DFT results

| Formula | Space group | System | Functional | Remark | Result | measured |
|---|---|---|---|---|---|---|
| α-trizinc divanadate | - | - | r2SCAN | - | volume 11.1 Å³/atom | - |
| Nb4Fe3 | P6/mmm | - | r²SCAN with spin-orbit coupling, self-consistent | - | self-consistent anisotropy constant K in r2SCAN -1.557 MJ/m³; self-consistent anisotropy energy per magnetic atom in r2SCAN -0.344 meV | - |
| CrN2 | P63/mmc | (11-23) surface, no spin | r2SCAN | - | surface energy 2.92 J/m2 | - |
| zirconium tin telluride ZrSnTe$_{4}$ | Cmc2$_{1}$ | - | HSE06 | - | calculated band gap 0.73 eV | - |
| intermetallic SrPd$_{5}$ | P6/mmm | - | r2SCAN | - | shear modulus 50 GPa; Young's modulus 131 GPa | - |
| titanium tantalum boride Ti$_{4}$TaB$_{6}$ | Amm2 | - | r2SCAN | - | magnetic moment 0.00 μB/atom | - |
| magnesium germanium diphosphide | I-42d | - | r2SCAN | - | density 2.99 g/cm³; energy above competing phases 4 meV/atom; cohesive energy 3.49 eV/atom | MgGeP2 (sphalerite, F-43m): density 2.92 g/cm³ (298 K, X-ray) |
| pekovite (SrSi$_{2}$B$_{2}$O$_{8}$) | - | - | HSE06 | - | calculated least direct gap 7.46 eV | - |
| Sr$_{2}$(CN$_{2}$)Br$_{2}$ | C2/m | - | r2SCAN | - | density 3.86 g/cm³; energy above competing phases -35 meV/atom; cohesive energy 4.98 eV/atom | - |
| titanium tin oxide Ti$_{3}$SnO$_{8}$ | P2 | - | r2SCAN | - | magnetic moment 0.00 μB/atom | - |
| KTaOCl$_{4}$ | C2 | - | r2SCAN | - | density 3.61 g/cm³; energy above competing phases 1 meV/atom; cohesive energy 4.53 eV/atom | - |
| lutetium nickel arsenide LuNi$_{4}$As$_{2}$ | P4$_{2}$/mnm | (201)-oriented surface, no spin | r2SCAN | - | surface energy 1.54 J/m2 | - |
| intermetallic TcNi | P4/mmm | - | r2SCAN | - | magnetisation μ0M in r2SCAN 0.27 T | - |
| MgGe(BO3)2 | R-3 | - | HSE06 | - | calculated band gap 6.60 eV | - |
| Rb2S | Pnma | (011) surface | r2SCAN | - | ionization potential 2.71 eV | - |
| K$_{8}$Sb$_{2}$Se | P3m1 | - | HSE06 | - | calculated band gap 0.87 eV | - |
| Ti2VO6 | P42/mnm | - | r²SCAN+U | - | largest atomic moment 0.81 μB; magnetisation 0.00 T; lead of parallel spins over the best other order -2 meV per magnetic atom | - |
| titanium indium oxide Ti$_{3}$InO | Pm-3m | - | r2SCAN | - | volume 14.8 Å³/atom | - |
| intermetallic Mn$_{4}$Fe$_{2}$Ga$_{3}$ | C2/m | - | r2SCAN | - | bulk modulus 117 GPa | - |
| vanadium tin silicide V$_{6}$SnSi | Pm-3 | - | r2SCAN | - | tensile strain at the peak stress 20 %; ideal tensile strength along a cube axis 23.7 GPa | - |
| manganese rhodium arsenide MnRhAs | P-62m | - | r2SCAN | - | formation energy -0.52 eV/atom | - |
| pyrochlore-type lanthanum zirconium oxide | - | - | r2SCAN | - | density 6.01 g/cm³; energy above competing phases -56 meV/atom; cohesive energy 7.35 eV/atom | density 6.05 g/cm³ (pyrochlore, ceramic, theoretical X-ray density, XRD lattice constant) |
| ScCrTeO$_{6}$ | P-31c | (10-13)-oriented surface | r2SCAN | may be polar | surface energy 1.19 J/m2 | - |
| AgPS$_{3}$ | C2/m | - | r²SCAN+rVV10 | - | bulk modulus 27 GPa | - |